Task: estimate the EAM (force field) result for Ta₂W₂Mo (No. 107) (+1% uniaxial strain along [100]).
Answer: lowest optical phonon at the zone centre (negative if imaginary) 92.76 cm⁻¹

Task: estimate the PET-OMat-S (machine-learned potential) result for barium iron tantalate (Ba₂FeTaO₆) (No. 225) (remark: not the ground state).
Answer: lowest optical phonon at the zone centre (negative if imaginary) 119.3 cm⁻¹

Task: estimate the HSE06 result for VFe₄AlSi₂ (No. 166) (-2.25% biaxial strain in the (10-10) plane).
Answer: lowest optical phonon at the zone centre (negative if imaginary) 231.7 cm⁻¹

Q: What does HISS give for Sc₂YAl₂N₅ (No. 160) (-1.5% biaxial strain in the (0001) plane)?
A: The lowest optical phonon at the zone centre (negative if imaginary) is 121.1 cm⁻¹.